First-principles data

Within rev-vdW-DF2, K4Cu2AsSb (Amm2) (remark: doubtful: it includes the strain energy of another functional's geometry) is found to have an energy of formation of -0.35 eV per atom.

Pb2Si11C (Imm2) was studied in hybrid DFT (HSE06) (remark: doubtful: it includes the strain energy of another functional's geometry), where its energy of formation equals 0.37 eV per atom.

Within SOGGA, Zr2CuAl (P4/mmm) is found to have an energy of formation of -0.31 eV per atom.

In4BiS3 (I4/mmm) was studied in PET-MAD-S 1.6 (machine-learned potential), where its energy of formation equals -0.42 eV per atom.

Sr2Al2Se5 (Ima2) was studied in DFT (PBEsol), where its energy of formation equals -1.31 eV per atom.

CaPdSnGe (R3m) was studied in DFT (r2SCAN), where its energy of formation equals -0.53 eV per atom.

Within hybrid DFT (HSE06), HfTiCu (P4/nmm) (remark: doubtful: it includes the strain energy of another functional's geometry) is found to have an energy of formation of -0.10 eV per atom.

Within hybrid DFT (HSE06), YSiGe (P6_3/mmc) is found to have an energy of formation of -0.49 eV per atom.

Fe2S3N (C2/m) (C2/m ordered phase, 50% dissimilar pairs) was studied in PET-OMat-S (machine-learned potential), where its energy of formation equals -0.20 eV per atom.

Ga7N6Sb (R3m) was studied in SevenNet-0 (machine-learned potential), where its energy of formation equals -0.33 eV per atom.

YIrP (P-6m2) was studied in vdW-DF3-opt1, where its energy of formation equals -1.19 eV per atom.

Within AM05, PtFe15 (Pm-3m) (remark: doubtful: it includes the strain energy of another functional's geometry) is found to have an energy of formation of -0.01 eV per atom.

AuPt2CoGe2 (P-6m2) was studied in RPA@r2SCAN (remark: doubtful: it includes the strain energy of another functional's geometry), where its energy of formation equals 0.08 eV per atom.

Within r2SCAN+rVV10, Co8Pt (I4/mmm) is found to have an energy of formation of -0.04 eV per atom.

W3TaS2Se4Te2 (P3m1) was studied in r2SCAN+D3(BJ), where its energy of formation equals -0.61 eV per atom.

NiGe2 (C2/m) was studied in vdW-DF-cx (remark: doubtful: it includes the strain energy of another functional's geometry), where its energy of formation equals -0.09 eV per atom.